Simulation summary

| crystal | system | theory | remark | result |
|---|---|---|---|---|
| a-SiO₂ (4.1 OH/nm²) | reaction O-[C4H12NSi]* + Hf(OtBu)4 → O-Hf(OtBu)3* + [C4H12NSi]OtBu (Hf(OtBu)4 = tetrakis(tert-butoxo)hafnium) at a full inhibitor layer of bis(dimethylamino)dimethylsilane (bound by SiMe2(NMe2)2 + H* → SiC4H12N* + C2H7N; 2.1 per nm²), less one molecule per cell,, 1.45 nm² cell, gas at 10 Pa | transition-state theory on ωB97M-V//r2SCAN+rVV10 | not checked against measurements; crowded by its periodic images; from a constrained structure, not a true saddle; one patch of a glass that a learned potential made; the reference layer relaxed to a lower form; the slab has a lower form; with estimated vibrations | lg(r_net / s⁻¹) per site, competing pathways excluded, T = 150 °C -12.6; lg(r_net / s⁻¹) per site, competing pathways excluded, T = 250 °C -11.2; lg(r_net / s⁻¹) per site, competing pathways excluded, T = 350 °C -10.3 |
| bare tungsten(110) | reaction [CH3O3S]* + HfCl4 → Cl* + [CH3O3S]HfCl3* at a full inhibitor layer of methanesulfonic acid (bound by MeSO3H → CH3SO3* + ½ H2; 6.1 per nm²), 1.48 nm² cell, gas at 10 Pa | transition-state theory on optB88-vdW//r2SCAN+rVV10 | not checked against measurements; a product has no bond to the surface, and might desorb; with estimated vibrations | lg(r_net / s⁻¹) per site, competing pathways excluded, T = 150 °C -21.0; lg(r_net / s⁻¹) per site, competing pathways excluded, T = 250 °C -17.2; lg(r_net / s⁻¹) per site, competing pathways excluded, T = 350 °C -14.6 |
| a-Si₃N₄ with an areal density of 4.3 per nm² for NH₂ and 4.3 per nm² for NH | reaction N-H* + WCl5 → N-WCl4* + HCl at a full inhibitor layer of acetylacetone (enol) (bound by Hacac + NH2* → C5H7O2* + NH3; 3.4 per nm²), less one molecule per cell,, 1.16 nm² cell, gas at 10 Pa | transition-state theory on r2SCAN+rVV10 | not checked against measurements; from a constrained structure, not a true saddle; its edge-sharing tetrahedra may be unusually reactive; one patch of a glass that a learned potential made; the slab has a lower form; the true top may be higher; with estimated vibrations | lg(r_net / s⁻¹) per site, competing pathways excluded, T = 250 °C -6.6; lg(r_net / s⁻¹) per site, competing pathways excluded, T = 400 °C -4.3; lg(r_net / s⁻¹) per site, competing pathways excluded, T = 550 °C -3.9 |
| pristine (100) surface of TiN | reaction Ru(tmm)(CO)3 → Ru(tmm)(CO)2* + CO* (Ru(tmm)(CO)3 = tricarbonyl(trimethylenemethane)ruthenium) at a full inhibitor layer of aniline (bound by aniline → C6H6N* + ½ H2; 4.5 per nm²), 1.78 nm² cell, gas at 10 Pa | transition-state theory on optB88-vdW//r2SCAN+rVV10 | not checked against measurements; from a constrained structure, not a true saddle; its electronic state is in doubt; the final products' energy is unknown; the inhibitors move aside, over an unknown barrier; with estimated vibrations | lg(r_net / s⁻¹) per site, competing pathways excluded, T = 150 °C -52.2; lg(r_net / s⁻¹) per site, competing pathways excluded, T = 250 °C -42.7; lg(r_net / s⁻¹) per site, competing pathways excluded, T = 350 °C -36.2 |
| bare copper(111) | reaction C2H5O* + H2O → EtOH + OH* at a full inhibitor layer of ethanol (bound by EtOH → C2H5O* + ½ H2; 4.7 per nm²), 1.48 nm² cell, gas at 10 Pa | transition-state theory on rev-vdW-DF2//r2SCAN+rVV10 | r2SCAN+rVV10 missed its lab check on layers' densities and losses; includes a rearrangement of the surface | lg(r_net / s⁻¹) per site, competing pathways excluded, T = 150 °C 1.3; lg(r_net / s⁻¹) per site, competing pathways excluded, T = 250 °C 2.0; lg(r_net / s⁻¹) per site, competing pathways excluded, T = 350 °C 2.1; lg(r_net / s⁻¹) per site, competing pathways excluded, T = 450 °C 2.1 |
| amorphous HfO2 with 6.7 OH per nm² | reaction TiCl4 → TiCl3* + Cl*, 1.19 nm² cell, gas at 10 Pa | transition-state theory on r2SCAN+rVV10 | this method missed its lab check on sticking probabilities; a lower path may exist; a proton moves first, over the path's highest saddle; includes a surface proton's move; one patch of a glass that a learned potential made; other bonds change too; the adsorbed molecule has a nearly broken bond; the product can fall back, so it assumes a further step that takes 1 s | lg(r_net / s⁻¹) per site, competing pathways excluded, T = 150 °C -4.8; lg(r_net / s⁻¹) per site, competing pathways excluded, T = 250 °C -3.9; lg(r_net / s⁻¹) per site, competing pathways excluded, T = 350 °C -3.3; lg(r_net / s⁻¹) per site, competing pathways excluded, T = 450 °C -2.9 |
| bare ruthenium(0001) | reaction HfCp(NMe2)3 → C11H22HfN3* + H* (by C-H scission; HfCp(NMe2)3 = (cyclopentadienyl)tris(dimethylamido)hafnium) at a full inhibitor layer of butanal (bound by butanal → C4H7O* + ½ H2; 3.8 per nm²), less one molecule per cell,, 1.57 nm² cell, gas at 10 Pa | transition-state theory on rev-vdW-DF2//r2SCAN+rVV10 | not checked against measurements; assumes that the H is carried off; with estimated vibrations | lg(r_net / s⁻¹) per site, competing pathways excluded, T = 150 °C -2.4; lg(r_net / s⁻¹) per site, competing pathways excluded, T = 250 °C -3.3; lg(r_net / s⁻¹) per site, competing pathways excluded, T = 350 °C -3.8 |
| a-Al₂O₃ (7.2 OH/nm²) | reaction O-H* + MoOF4 → O-MoOF3* + HF at a full inhibitor layer of (dimethylamino)trimethylsilane (bound by SiMe3(NMe2) + H* → SiC3H9* + C2H7N; 2.7 per nm²), less one molecule per cell,, 1.11 nm² cell, gas at 10 Pa | transition-state theory on r2SCAN+rVV10 | not checked against measurements; one patch of a glass that a learned potential made; the slab has a lower form; with estimated vibrations | lg(r_net / s⁻¹) per site, competing pathways excluded, T = 250 °C 4.2; lg(r_net / s⁻¹) per site, competing pathways excluded, T = 400 °C 4.1; lg(r_net / s⁻¹) per site, competing pathways excluded, T = 550 °C 3.9 |
| bare Mo(110) | reaction Mo(PhEt)2 → C16H19Mo* + H* (by C-H scission; Mo(PhEt)2 = bis(ethylbenzene)molybdenum) at a full inhibitor layer of acetylacetone (enol) (bound by Hacac → C5H7O2* + ½ H2; 3.3 per nm²), 1.54 nm² cell, gas at 10 Pa | transition-state theory on rev-vdW-DF2//r2SCAN+rVV10 | not checked against measurements; assumes that the H is carried off; with estimated vibrations | lg(r_net / s⁻¹) per site, competing pathways excluded, T = 150 °C -20.0; lg(r_net / s⁻¹) per site, competing pathways excluded, T = 250 °C -16.6; lg(r_net / s⁻¹) per site, competing pathways excluded, T = 350 °C -14.3 |
| OH-terminated a-WO₃ (4.1 OH/nm²) as a model for tungsten native oxide | reaction C3H9Si* + H2 → C3H10Si + H* at a full inhibitor layer of (dimethylamino)trimethylsilane (bound by SiMe3(NMe2) + H* → SiC3H9* + C2H7N; 2.7 per nm²), 1.46 nm² cell, gas at 10 Pa | transition-state theory on r2SCAN+rVV10 | this method missed its lab check on layers' densities and losses; a higher saddle may lie on the way; one patch of a glass that a learned potential made; the loss may only thin the layer | lg(r_net / s⁻¹) per site, competing pathways excluded, T = 150 °C -24.4; lg(r_net / s⁻¹) per site, competing pathways excluded, T = 250 °C -19.2; lg(r_net / s⁻¹) per site, competing pathways excluded, T = 350 °C -15.6; lg(r_net / s⁻¹) per site, competing pathways excluded, T = 450 °C -13.0 |